Simulation summary

At the PBEsol level, wurtzite indium mononitride (biaxially strained by -1.2% in the (0001) plane) shows an energy relative to the unstrained cell of 3.766 meV/atom and a mean in-plane stress, positive in tension of -3.120 GPa.
At the MACE-MPA-0 (machine-learned potential) level, Mg4ReN4 [P-43m] (-3% biaxial strain in the (001) plane) shows an energy relative to the unstrained cell of 16.94 meV/atom and a mean in-plane stress, positive in tension of -7.571 GPa.
According to PBE, BaCaO6Ti2 [P4mm] (biaxially strained by +1.5% in the (001) plane) has an energy relative to the unstrained cell of 2.033 meV/atom and a mean in-plane stress, positive in tension of 1.751 GPa.
At the PET-OMat-S (machine-learned potential) level, manganous oxide (MnO) [R-3m] (uniaxial strain ε = +1% along [11-20]) (remark: doubtful) shows an energy relative to the unstrained cell of 0.573 meV/atom and a uniaxial stress, positive in tension of 1.608 GPa.
At the r2SCAN level, ordered Zr0.25Ti0.75O2 [P2] (uniaxial strain ε = -1.6% along [001]) shows an energy relative to the unstrained cell of 2.200 meV/atom and a uniaxial stress, positive in tension of -4.062 GPa.
At the PBEsol level, a two-dimensional crystal of GeSb2SeTe3 (under an in-plane biaxial strain of +3%) shows an energy relative to the unstrained cell of 12.77 meV/atom and a mean in-plane stress, positive in tension of 2.994 N/m.
According to PET-OMat-S+D3(BJ) (machine-learned potential), AuGaGeSe4 [I-4] (+4.5% shear strain between [001] and [100]) has an energy relative to the unstrained cell of 4.282 meV/atom and a shear stress of 1.291 GPa.
At the MACE-MPA-0 (machine-learned potential) level, monoclinic zirconium(IV) oxide (biaxially strained by -1.5% in the (001) plane) shows an energy relative to the unstrained cell of 5.874 meV/atom and a mean in-plane stress, positive in tension of -5.157 GPa.
At the PET-MAD-S 1.6 (machine-learned potential) level, layered lithium cobalt dioxide [R-3m] (under biaxial strain of -1.5% in the (11-20) plane, other dimensions fixed) shows an energy relative to the unstrained cell of 4.153 meV/atom and a mean in-plane stress, positive in tension of -5.717 GPa.
At the r2SCAN level, Sc3AlN4 [Pmmm] (+0.75% biaxial strain in the (100) plane) shows an energy relative to the unstrained cell of 1.724 meV/atom and a mean in-plane stress, positive in tension of 3.786 GPa.
At the MACE-MPA-0 (machine-learned potential) level, AlZr [P4/mmm] (uniaxial strain ε = -0.8% along [001]) shows an energy relative to the unstrained cell of 0.526 meV/atom and a uniaxial stress, positive in tension of -1.105 GPa.
According to PBE, wurtzite indium monoantimonide [P6_3mc] (biaxially strained by +2% in the (11-20) plane) has an energy relative to the unstrained cell of 6.131 meV/atom and a mean in-plane stress, positive in tension of 1.401 GPa.
According to PBEsol, BaO6SrZr2 [Amm2] (under biaxial strain of +1% in the (001) plane, other dimensions fixed) has an energy relative to the unstrained cell of 3.049 meV/atom and a mean in-plane stress, positive in tension of 3.646 GPa.
According to PBEsol, N2NbZr [P4/mmm] (under uniaxial strain of +2% in the [001] direction, other dimensions fixed) (remark: doubtful) has an energy relative to the unstrained cell of 7.588 meV/atom.
According to PBE, CuAlAsBr [I212121] (+0.8% biaxial strain in the (001) plane) has an energy relative to the unstrained cell of 0.774 meV/atom and a mean in-plane stress, positive in tension of 0.628 GPa.
At the PBEsol level, monoclinic copper germanium sulphide (biaxially strained by +2% in the (001) plane) shows an energy relative to the unstrained cell of 7.044 meV/atom and a mean in-plane stress, positive in tension of 3.167 GPa.
At the PBE level, InAlBi2 [P-4m2] (+1.6% biaxial strain in the (001) plane) shows an energy relative to the unstrained cell of 2.803 meV/atom and a mean in-plane stress, positive in tension of 0.747 GPa.
According to PET-OMat-S (machine-learned potential), Ge3SiSn2 [Imm2] (biaxially strained by +1% in the (001) plane) has an energy relative to the unstrained cell of 1.380 meV/atom and a mean in-plane stress, positive in tension of 0.800 GPa.
According to PBE, Ge2N3Na [Cmc2_1] (uniaxial strain ε = -1.5% along [010]) has an energy relative to the unstrained cell of 1.720 meV/atom and a uniaxial stress, positive in tension of -2.929 GPa.
At the PET-OMat-S (machine-learned potential) level, CuMnO2 [P-1] (biaxially strained by +2.4% in the (100) plane) shows an energy relative to the unstrained cell of 11.07 meV/atom and a mean in-plane stress, positive in tension of 5.861 GPa.
At the MACE-MPA-0 (machine-learned potential) level, Sr2ZrTiO6 [Fm-3m] (-3% uniaxial strain along [001], other dimensions held) shows an energy relative to the unstrained cell of 12.82 meV/atom and a uniaxial stress, positive in tension of -10.77 GPa.
At the PBEsol level, ordered In0.5Al0.5N [P3m1] (uniaxial strain ε = +1.5% along [0001]) shows an energy relative to the unstrained cell of 2.459 meV/atom and a uniaxial stress, positive in tension of 4.280 GPa.
At the MACE-MPA-0+D3(BJ) (machine-learned potential) level, In3AlSb2As2 [C2] (+0.8% biaxial strain in the (100) plane) shows an energy relative to the unstrained cell of 0.615 meV/atom and a mean in-plane stress, positive in tension of 0.408 GPa.
At the SevenNet-0 (machine-learned potential) level, Au4KLaO8 [I-4] (biaxially strained by +1% in the (001) plane) shows an energy relative to the unstrained cell of 1.098 meV/atom and a mean in-plane stress, positive in tension of 1.149 GPa.
At the PBE level, GaInO7Zn4 [P6_3/mmc] (biaxially strained by +1.2% in the (0001) plane) shows an energy relative to the unstrained cell of 2.546 meV/atom and a mean in-plane stress, positive in tension of 2.763 GPa.
At the PBE level, NbO8TaY2 [C222] (uniaxial strain ε = +2.4% along [001]) shows an energy relative to the unstrained cell of 2.935 meV/atom and a uniaxial stress, positive in tension of 2.713 GPa.
At the MACE-MPA-0 (machine-learned potential) level, Co2Ni3Si10 [R-3m] (under biaxial strain of +1.6% in the (0001) plane, other dimensions fixed) shows an energy relative to the unstrained cell of 8.069 meV/atom and a mean in-plane stress, positive in tension of 5.743 GPa.
At the AIREBO (force field) level, a two-dimensional crystal of carbon (C) (uniaxial ΔL/L_0 = +2% along the in-plane direction orthogonal to a shortest lattice vector) shows an energy relative to the unstrained cell of 9.871 meV/atom and a uniaxial stress, positive in tension of 6.428 N/m.
According to PET-MAD-S 1.6 (machine-learned potential), ordered Ge0.75Si0.25 [P-4m2] (under biaxial strain of -3% in the (100) plane, other dimensions fixed) has an energy relative to the unstrained cell of 23.30 meV/atom and a mean in-plane stress, positive in tension of -6.024 GPa.
According to PET-OMat-S (machine-learned potential), tetragonal PbTiO3 [P4mm] (+3% biaxial strain in the (001) plane) (remark: doubtful: it relaxed to a cell whose proportions differ from the given one's by over 8%) has an energy relative to the unstrained cell of 10.62 meV/atom and a mean in-plane stress, positive in tension of 3.705 GPa.
At the LDA level, gold dioxide (AuO2) [Cmcm] (under biaxial strain of +3% in the (001) plane, other dimensions fixed) (remark: doubtful: it relaxed to a cell whose proportions differ from the given one's by over 8%) shows an energy relative to the unstrained cell of 19.35 meV/atom and a mean in-plane stress, positive in tension of 8.333 GPa.
According to rev-vdW-DF2, anatase TiO2 [I41/amd] (-1.5% uniaxial strain along [001]) has an energy relative to the unstrained cell of 0.962 meV/atom and a uniaxial stress, positive in tension of -1.835 GPa.